We ran rev-vdW-DF2 on S5Sc2Ti [C2/m] and found that its crystal density is 2.97 g/cm³.
We ran HSE06 on Al2O9Rh4 [P321] and found that its E_f is -1.60 eV atom⁻¹.
We ran HSE06 on HgAsP [P41212] and found that its E_f is 0.01 eV atom⁻¹.
When I3NbS [Pna21] is calculated with r2SCAN+D4, the modulus of rigidity (G) is 6 GPa and the E is 14 GPa.